First-principles data

Pb2CaSbBr2Cl (P4/mmm) was studied in r2SCAN+SOC, where its average DOS within approximately ±0.2 eV of the Fermi level equals 0.131 states/eV per atom. SnPtS2Se2 (C2/m, no. 12) was studied in HSE06+D3(BJ) (remark: without LO-TO splitting), where its highest optical phonon frequency at Γ equals 342 cm⁻¹. Within PBEsol, Fr2CuAgTiS4 (C222, no. 21) (uniaxial [010] strain of +1%) is found to have a lowest zone-center optical phonon frequency (negative if imaginary) of 21.87 cm⁻¹, an average high-frequency dielectric constant of 5.598 and an isotropically averaged refractive index n(λ → ∞) of 2.366. InAl3N3P (P3m1) was studied in vdW-DF3-opt1, where its average DOS within approximately ±0.2 eV of the Fermi level equals 0.083 states/eV per atom.